Simulation summary

## monoclinic Ta₃VO₁₀ (Pm)
GLLB-SC results
harmonic average of the effective mass of holes over crystal directions: 3.593 mₑ

## Zn5S3Se2 (Cm), +1% uniaxial strain along [001]
DFT (LDA) results
harmonic average of the effective mass of holes over crystal directions: 0.275 mₑ

## monoclinic HfZrTi₂O₈ (Cm), sheared by +3.38% between the [010] and [100] axes
DFT (PBE) results
remark: doubtful
harmonic average of the effective mass of holes over crystal directions: 4.956 mₑ

## monoclinic MgCd₂ZnTe₄ (Cm), sheared by +3% between the [100] and [010] axes
DFT (LDA) results
harmonic average of the effective mass of holes over crystal directions: 0.210 mₑ
E_strain: 1.097 meV per atom
τ_shear: 0.372 GPa

## Ba3HfZr2O9 (Cmmm)
DFT (PBEsol) results
remark: doubtful
harmonic average of the effective mass of holes over crystal directions: 1.213 mₑ

## monoclinic HfZrO₄ (Pc)
DFT (PBEsol) results
harmonic average of the effective mass of holes over crystal directions: 1.941 mₑ

## CsCl-type CsAu (Pm3̄m), at 1 GPa
DFT (PBE) results
harmonic average of the effective mass of holes over crystal directions: 0.177 mₑ

## zircon-type GdVO₄, biaxial ε_∥ = -2%, (110) plane
LAK results
remark: doubtful
harmonic average of the effective mass of holes over crystal directions: 6.504 mₑ